First-principles data

At the DFT-r2SCAN level, MgZn5 in Cmmm shows a width of hyperbolic range of 0.00 eV and a mean interband ε2 from 800 to 2500 nm of 75.